{"compound": "orthorhombic ReFePt2", "space_group": "No. 47", "system": "on the lattice of MnFePt2", "method": "DFT (PBE)", "average distance from each atom to its closest neighbor [Å]": 2.691, "average Re-site bond length (12 nearest neighbors) [Å]": 2.728}
{"compound": "wurtzite ZnS", "system": "-3% uniaxial strain along [11-20], other dimensions held", "method": "DFT (PBEsol)", "average distance from each atom to its closest neighbor [Å]": 2.295, "shortest center-to-vertex distance in the S coordination polyhedron [Å]": 2.295, "largest S–ligand distance in the first coordination shell [Å]": 2.304}
{"compound": "W2Se3Te", "system": "nanosheet, +0.8% biaxial strain in its plane", "method": "DFT (PBE)", "average distance from each atom to its closest neighbor [Å]": 2.582, "thickness between the outermost atoms [Å]": 3.546, "shortest center-to-vertex distance in the W coordination polyhedron [Å]": 2.546, "largest W–ligand distance in the first coordination shell [Å]": 2.731}
{"compound": "trigonal Ga2CS", "space_group": "No. 156", "system": "on the lattice of Al2CS", "method": "DFT (PBE)", "average distance from each atom to its closest neighbor [Å]": 2.074, "average first-shell bond length around the Ga site [Å]": 2.013}
{"compound": "orthorhombic MgPb", "space_group": "No. 51", "system": "+2% uniaxial strain along [010], other dimensions held", "method": "DFT (PBEsol)", "average distance from each atom to its closest neighbor [Å]": 3.220, "shortest center-to-vertex distance in the Mg coordination polyhedron [Å]": 3.220, "largest Mg–ligand distance in the first coordination shell [Å]": 3.843}
{"compound": "AlNbSe2Te2", "system": "nanosheet", "method": "DFT (PBEsol)", "average distance from each atom to its closest neighbor [Å]": 2.612, "thickness between the outermost atoms [Å]": 3.438, "cell parameter a [Å]": 3.350, "lattice parameter b [Å]": 6.763, "average Nb-site bond length (6 nearest neighbors) [Å]": 2.691}
{"compound": "hexagonal Li8TiO6", "space_group": "No. 185", "system": "on the lattice of Li8SiO6", "method": "DFT (PBEsol)", "average distance from each atom to its closest neighbor [Å]": 1.871, "average Ti-site bond length (4 nearest neighbors) [Å]": 1.805}
{"compound": "Ni2GeSi", "space_group": "Pmn21", "system": "+3% uniaxial strain along [100], other dimensions held", "method": "DFT (PBE)", "average distance from each atom to its closest neighbor [Å]": 2.336, "shortest center-to-vertex distance in the Si coordination polyhedron [Å]": 2.292, "largest Si–ligand distance in the first coordination shell [Å]": 2.454}
{"compound": "HfSSe", "system": "nanosheet", "method": "DFT (PBE)", "average distance from each atom to its closest neighbor [Å]": 2.599, "thickness between the outermost atoms [Å]": 3.015, "cell parameter a [Å]": 3.711, "average Hf-site bond length (6 nearest neighbors) [Å]": 2.621}
{"compound": "tetragonal Na2SrPbS4", "space_group": "No. 121", "system": "on the lattice of Na2SrGeS4", "method": "r2SCAN meta-GGA", "average distance from each atom to its closest neighbor [Å]": 2.593, "average Pb-site bond length (4 nearest neighbors) [Å]": 2.477}
{"compound": "Mg3Zn5O8", "space_group": "Imm2", "system": "+1.5% biaxial strain in the (010) plane, other dimensions held", "method": "DFT (PBE)", "average distance from each atom to its closest neighbor [Å]": 1.991, "shortest center-to-vertex distance in the O coordination polyhedron [Å]": 1.984, "largest O–ligand distance in the first coordination shell [Å]": 2.077}
{"compound": "MnP2GeS6", "system": "sheet, on the lattice of MnP2GeSe6", "method": "DFT (PBEsol)", "average distance from each atom to its closest neighbor [Å]": 2.192, "thickness between the outermost atoms [Å]": 3.145, "average first-shell bond length around the S site [Å]": 2.062}
{"compound": "monoclinic SnGeSi2O8", "space_group": "No. 5", "system": "+2.4% biaxial strain in the (100) plane, other dimensions held", "method": "DFT (PBE)", "average distance from each atom to its closest neighbor [Å]": 1.675, "shortest center-to-vertex distance in the Si coordination polyhedron [Å]": 1.636, "largest Si–ligand distance in the first coordination shell [Å]": 1.642}
{"compound": "orthorhombic Sn2Si3", "space_group": "No. 44", "system": "on the lattice of Ge2Si3", "method": "DFT (PBEsol)", "average distance from each atom to its closest neighbor [Å]": 2.309, "average Sn-site bond length (4 nearest neighbors) [Å]": 2.481}
{"compound": "FeBr2", "system": "sheet, +4% biaxial strain in its plane", "method": "DFT (PBEsol)", "average distance from each atom to its closest neighbor [Å]": 2.605, "thickness between the outermost atoms [Å]": 2.868, "shortest center-to-vertex distance in the Fe coordination polyhedron [Å]": 2.605, "largest Fe–ligand distance in the first coordination shell [Å]": 2.605}
{"compound": "orthorhombic Mo3Al", "space_group": "No. 71", "system": "+4.5% shear strain between [010] and [001]", "method": "r2SCAN meta-GGA", "average distance from each atom to its closest neighbor [Å]": 2.659, "shortest center-to-vertex distance in the Al coordination polyhedron [Å]": 2.718, "largest Al–ligand distance in the first coordination shell [Å]": 3.177}
{"compound": "BaMg2Pb2", "space_group": "P4/nmm", "system": "+1.5% biaxial strain in the (001) plane, other dimensions held", "method": "DFT (PBEsol)", "average distance from each atom to its closest neighbor [Å]": 3.095, "shortest center-to-vertex distance in the Ba coordination polyhedron [Å]": 3.809, "largest Ba–ligand distance in the first coordination shell [Å]": 3.967}
{"compound": "monoclinic AlInGa4N6", "space_group": "No. 8", "system": "+1.5% shear strain between [100] and [010]", "method": "DFT (PBE)", "average distance from each atom to its closest neighbor [Å]": 1.953, "shortest center-to-vertex distance in the Al coordination polyhedron [Å]": 1.900, "largest Al–ligand distance in the first coordination shell [Å]": 1.935}
{"compound": "CdI2", "system": "nanosheet, -3% biaxial strain in its plane", "method": "DFT (PBEsol)", "average distance from each atom to its closest neighbor [Å]": 2.950, "thickness between the outermost atoms [Å]": 3.531, "shortest center-to-vertex distance in the Cd coordination polyhedron [Å]": 2.950, "largest Cd–ligand distance in the first coordination shell [Å]": 2.950}
{"compound": "tetragonal In3Ga2P5", "space_group": "No. 119", "system": "+2.4% uniaxial strain along [100], other dimensions held", "method": "DFT (PBE)", "average distance from each atom to its closest neighbor [Å]": 2.503, "shortest center-to-vertex distance in the P coordination polyhedron [Å]": 2.433, "largest P–ligand distance in the first coordination shell [Å]": 2.586}
{"compound": "rutile TaO2", "space_group": "No. 136", "system": "+0.75% shear strain between [001] and [100]", "method": "DFT (PBEsol)", "average distance from each atom to its closest neighbor [Å]": 2.007, "shortest center-to-vertex distance in the O coordination polyhedron [Å]": 2.007, "largest O–ligand distance in the first coordination shell [Å]": 2.069}
{"compound": "VHf2NbC4", "space_group": "Pmmm", "system": "-3% biaxial strain in the (001) plane, other dimensions held", "method": "r2SCAN meta-GGA", "average distance from each atom to its closest neighbor [Å]": 2.172, "shortest center-to-vertex distance in the V coordination polyhedron [Å]": 2.172, "largest V–ligand distance in the first coordination shell [Å]": 2.175}
{"compound": "tetragonal In4Te", "space_group": "No. 114", "method": "DFT (PBEsol)", "remark": "doubtful", "average distance from each atom to its closest neighbor [Å]": 3.010, "c-axis lattice parameter [Å]": 6.149}
{"compound": "hexagonal NbMoAs2", "space_group": "No. 187", "system": "+2.4% shear strain between [1-100] and [11-20]", "method": "DFT (PBEsol)", "average distance from each atom to its closest neighbor [Å]": 2.585, "shortest center-to-vertex distance in the As coordination polyhedron [Å]": 2.557, "largest As–ligand distance in the first coordination shell [Å]": 2.695}